| Compound | Space group | Theory | Modulus of rigidity [GPa] | Modulus of elasticity [GPa] |
|---|---|---|---|---|
| Ce5Zr3O16 | C222 | r²SCAN+rVV10 | 59 | 158 |
| L-SbOF | Pnma | DFT-r2SCAN | 17 | 42 |
| In2AsSe | #123 | DFT-PBEsol | 37 | 93 |
| Pd3Se2 | R32 | r²SCAN+rVV10 | 33 | 90 |
| holmium molybdenum boride (HoMoB4) | #55 | r²SCAN+rVV10 | 205 | 474 |
| Pr2SiP | Cmcm | DFT-r2SCAN | 47 | 118 |
| Au2SnTeS2 | #44 | r²SCAN+rVV10 | 13 | 36 |
| barium indium phosphide (BaIn2P2) | #194 | DFT-r2SCAN | 35 | 85 |
| lanthanum gold germanide (LaAu4Ge2) | #65 | DFT-r2SCAN | 24 | 66 |
| Sc4HfN4 | R-3m | DFT-r2SCAN | 97 | 242 |
| intermetallic SrCu2Ga | #166 | DFT-PBEsol | 29 | 75 |
| intermetallic Au8Sn3 | #12 | r²SCAN+rVV10 | 13 | 36 |
| rhodium cadmium boride (Rh2Cd2B) | #63 | DFT-r2SCAN | 56 | 150 |
| CaRh6GeAs3 | #187 | DFT-r2SCAN | 71 | 190 |
| CsSbTeO6 | #74 | DFT-r2SCAN | 90 | 220 |
| La2Hg3O6 | R-3c | DFT-r2SCAN | 12 | 33 |
| Rb2BaTa2O7 | I4/mmm | DFT-r2SCAN | 52 | 133 |
| KCo2Se3 | P21/m | DFT-r2SCAN | 19 | 47 |
| LiCu6Zn3 | P21/m | DFT-r2SCAN | 42 | 113 |
| manganese iron titanium oxide (MnFeTi2O6) | #1 | DFT-r2SCAN | 69 | 183 |
| NiGeO2 | P21/c | r²SCAN+U | 22 | 53 |
| scandium nickel boride (ScNiB4) | #55 | DFT-r2SCAN | 156 | 378 |
| Sr2Au6Si3 | P-62m | DFT-r2SCAN | 27 | 73 |
| intermetallic Li3Ag | #225 | DFT-r2SCAN | 6 | 18 |